When Mn₆PdFe₂ (C2/m) is calculated with PBEsol (remark: not the ground state; doubtful), the net magnetic moment is 0.2 μB/atom.
We ran PBEsol on the (001) surface of NaRuBi2O6 (P21/c) (8.0 Å film) (remark: not the ground state) and found that its net magnetic moment is 0.3 μB/atom.
We ran PBEsol on FeRbCsH₄ (I4̄m2) and found that its net magnetic moment is 0.3 μB/atom.
When a (010)-oriented VWO₄ surface (Pbcn) (11.0-Å-thick slab) is calculated with PBEsol (remark: not the ground state), the net magnetic moment is 0.2 μB/atom.
When NiRh7Pd2 (C2) is calculated with HSEsol, the net magnetic moment is 1.1 μB/atom.
When a slab cut parallel to the (110) plane of Rh₈W (approximately 11 Å thick, {100} in cubic notation, with cobalt replacing the outermost rhodium) is calculated with HSE06 (remark: doubtful: the result may owe much to the strain of another method's geometry), the net magnetic moment is 0.8 μB/atom.
When Ni₅CoFe₆Mn₃ (Cm) is calculated with PBEsol (remark: doubtful), the net magnetic moment is 0.6 μB/atom.
When a (112̄0)-oriented Ni₃Co₄Ir surface (P3m1) (3.8-Å-thick slab) is calculated with r2SCAN (remark: doubtful: the cell isn't fully relaxed), the net magnetic moment is 1.4 μB/atom.